[PBE0] SnSi4 (space group I-4m2): calculated largest spacing between adjacent energy levels near the Fermi level = 1.133 eV, calculated E_gap (HOMO-LUMO) = 1.133 eV
[r²SCAN] InGaNb2O8 (space group P2): average electron effective mass = 1.39 m_0
[r²SCAN+D3(BJ)] Na3InP2O8 (space group C2/m): calculated largest spacing between adjacent energy levels near the Fermi level = 4.237 eV, calculated E_gap (HOMO-LUMO) = 4.237 eV
[LDA] Y3MnAl3Si2 (space group P-62m) (remark: not the ground state): net spin moment = 0.18 μB per atom
[WC] SnSTe (space group Imma): electronic DOS in a window of about ±0.4 eV centered on the Fermi energy = 0.259 states/eV per atom
[r²SCAN+D3(BJ)] PH4I (space group P4/nmm), isolated sheet, N = 2 layers: calculated direct band gap = 3.654 eV
[mBJ] β-TaNO (space group P21/c): calculated largest spacing between adjacent energy levels near the Fermi level = 3.069 eV, calculated E_gap (HOMO-LUMO) = 3.069 eV; vs measured: band gap 2.4 eV
[r²SCAN+SOC] ZrTiN (space group C2/m), V_N^{0} defect, supercell of 36 atoms: electronic DOS in a window of about ±0.4 eV centered on the Fermi energy = 0.694 states/eV per atom
[PBEsol] NbRhCuIn (space group F-43m), (110) facet, t_film = 4.4 Å: electron work function = 4.41 eV
[OFR2] Mg2PdO4 (space group Cmmm), Cu_Pd defect, substitution level 1/4: net spin magnetization integrated over the cell = 1 Bohr magnetons, maximum site-projected spin moment = 0.383 Bohr magnetons
[HSE06] Ti3Sn5O16 (space group C2): calculated band gap = 4.65 eV
[WC] Rb2CaSn (space group Cmcm): calculated band gap = 0.00 eV
[PBEsol] HfPt2Ni (space group P4/mmm), Ta_Hf defect, substitution level 1/8: electronic DOS in a window of about ±0.4 eV centered on the Fermi energy = 0.477 states/eV per atom
[HSE06+D3(BJ)] YBiO2I2 (space group P4mm), neutral I vacancy (next to 1 Bi, 8 I, 4 O and 4 Y), 24-atom cell: calculated largest spacing between adjacent energy levels near the Fermi level = 2.265 eV, calculated E_gap (HOMO-LUMO) = 0.000 eV
[r²SCAN+SOC] LaPt2Zn2 (space group I4/mmm) (remark: doubtful: it includes the strain energy of another functional's geometry): formation energy per atom = -0.87 eV per atom
[PET-OMAD-S (machine-learned potential)] CaPd2GeSi (space group I4mm), Al_Si defect, substitution level 1/5: substitution energy = 0.27 eV
[PET-MAD-S 1.6 (machine-learned potential)] Pd4BiP (space group Cm) (remark: doubtful: the cell and its end members may not have kept one structure): mixing enthalpy with respect to Cmc21 Pd2P and Cmc21 Pd2Bi = 12.66 meV atom⁻¹
[BLYP] ZrIrPtZn (space group I-4m2), (100) surface, 10.2 Å film: electronic DOS in a window of about ±0.2 eV centered on the Fermi energy = 0.602 states/eV per atom
[MACE-MPA-0 (machine-learned potential)] HfTiNbN3 (space group P3m1), (11-20) facet, t_film = 7.7 Å: surface energy σ = 2.18 J m-2
[PBEsol] Ga5P3As2 (space group C2), (100) facet, t_film = 17.5 Å: ionisation energy = 4.90 eV
[rev-vdW-DF2] AgP2BiSe6 (space group R-3): average electron effective mass = 0.20 m_0
[HSE12s] Hf2TaNbO8 (space group Cmm2), (010) facet, t_film = 10.2 Å (remark: doubtful: it includes the strain energy of another functional's geometry): surface energy σ = 0.90 J m-2
[r²SCAN] ZrTi6Ge4 (space group R-3m), (0001) facet, t_film = 21.1 Å: electronic DOS in a window of about ±0.2 eV centered on the Fermi energy = 0.990 states/eV per atom
[PET-OMat-S (machine-learned potential)] CuAl2-type Fe2B, Sb_Fe defect, substitution level 1/16: substitution energy = 3.03 eV
[PBEsol] MgPd3O6 (space group Cmmm), Au_Pd defect (6-fold site), substitution level 1/12 (remark: doubtful): substitution energy = 1.94 eV
[HISS+SOC] Pb7S5Se2 (space group P-1): calculated largest spacing between adjacent energy levels near the Fermi level = 0.443 eV, calculated E_gap (HOMO-LUMO) = 0.443 eV
[MACE-MPA-0 (machine-learned potential)] Sr5BiAs2 (space group Fmmm), Zn_As defect, substitution level 1/8: substitution energy = 2.95 eV
[r²SCAN] Y2Pt2Bi (space group P4/mbm), Y_Pt^{0} defect, 30-atom supercell, referenced to the pure elements (remark: doubtful): formation enthalpy = 2.79 eV
[r²SCAN+rVV10] Ca2Ir2Al3 (space group C2/m): electronic DOS in a window of about ±0.2 eV centered on the Fermi energy = 0.430 states/eV per atom
[HSE03] ZrMoSeTe3 (space group P3m1), Sb substituting for Te (site 3 of 3), 1 in 12: electronic DOS in a window of about ±0.4 eV centered on the Fermi energy = 0.335 states/eV per atom
[PBEsol] andalusite (Al2SiO5), C_O defect (site 4 of 4), substitution level 1/20: calculated largest spacing between adjacent energy levels near the Fermi level = 3.099 eV, calculated E_gap (HOMO-LUMO) = 0.754 eV; vs measured: undoped Al2SiO5 (andalusite, Pnnm): band gap 9.2 eV (300 K, normal-incidence specular reflectance)
[HSE12] Sr2CdSb2 (space group Cmc21), (010) facet, t_film = 8.8 Å: E_vac − E_CBM = 2.01 eV